In the lab, unstrained CaFCl (PbFCl type, P4/nmm) shows a = 3.9 Å. We ran LDA on CaFCl (P4/nmm) ((001) biaxial strain, ε_∥ = +0.75%) and found that its a-axis length is 3.808 Å and its lattice parameter c is 6.589 Å.